First-principles data

[PET-OMAD-S (machine-learned potential)] GaIn₂YN₄ [No. 25] (remark: without LO-TO splitting): ω_max(Γ) = 620 cm-1